Q: What does PBEsol give for rhombohedral GaAl6N7 (gallium aluminum nitride) (R3m)?
A: The B_0 is 200 GPa.

Task: estimate the PET-OMat-S (machine-learned potential) result for orthorhombic ordered Zn0.25Cd0.75As2 (C222).
Answer: B_0 36 GPa

Q: What does PET-OMAD-S (machine-learned potential) give for ZnCd3S3Se (Cm)?
A: The B_0 is 60 GPa.

Task: estimate the PET-MAD-S 1.6 (machine-learned potential) result for RbKCu6S4 (Cm).
Answer: B_0 47 GPa

Q: What does SevenNet-l3i5 (machine-learned potential) give for trigonal HfZrCN (P3m1)?
A: The B_0 is 237 GPa.

Task: estimate the LDA result for tetragonal ScSiGeNbO8 (I-4m2).
Answer: B_0 228 GPa

Q: What does PBE give for hexagonal CaGa2GeTe (P6_3mc)?
A: The B_0 is 39 GPa.

Q: What does PET-OMat-S (machine-learned potential) give for tetragonal In3PAs2 (I-4m2)?
A: The B_0 is 51 GPa.

Q: What does PET-OMAD-S+D3(BJ) (machine-learned potential) give for orthorhombic ordered K0.5Na0.5Al0.5Ga0.5Te2 (I222)?
A: The B_0 is 28 GPa.

Q: What does PBEsol give for trigonal CaSbAsO6 (P312)?
A: The B_0 is 114 GPa.

Task: estimate the PET-OMat-S (machine-learned potential) result for trigonal GeSi3C3Sn (P3m1).
Answer: B_0 130 GPa

Task: estimate the GFN1-xTB (tight binding) result for tetragonal ordered Si0.75Ge0.25 (P-4m2).
Answer: B_0 81 GPa